Within r2SCAN on r2SCAN+rVV10 geometries, a C atom (bonded to H, C and N; one of 2 alike) of intact adsorbed 1,3-dimethylimidazol-2-ylidene on CH₃-functionalized a-SiO₂ with 4.1 Si-CH₃ sites per nm² (θ = 0.69 nm⁻²) (remark: one small patch, and a learned potential made the glass) is found to have an atoms-in-molecules (AIM) charge on C in the ground state of 0.39 e, a C Bader charge (core-hole state, incl. hole charge) of -0.80 e and a ΔN_Bader of the adsorbate (core-hole state minus ground state, overestimates charge transfer) of 0.14.